Computed values

[r2SCAN] β-Ga2O3 (C2/m), Zr on Ga's site next to a vacancy of Ga, on the Ga site with 4 O neighbours at a mean 1.84 Å and the Ga site with 6 O neighbours at a mean 2.00 Å, net spin 1 μB at charge -1 and 0 μB at charge -2, in a metastable form at charge -1 and -2 (remark: one charge is never the lowest (negative U); such energies were too low in their lab check): vertical emission energy for radiative electron capture at charge state -1 = 0.63 eV, vertical absorption energy for exciting an electron from the defect at charge -2 to the conduction band = 2.60 eV
[HISS] rutile TiO2 (P42/mnm), Ta on Ti's site, net spin 0 μB at charge +1 and 1 μB at charge 0 (remark: depends on the cell's size; the host also self-traps holes; such values missed their lab check): vertical PL energy, valence band hole captured by the defect at q = 0 = 2.32 eV